Re9CN2 (space group P-62m)
functional: RPA@r2SCAN
Re3N–Re3C mixing energy (P-6m2 endmembers as reference): 11.14 meV/atom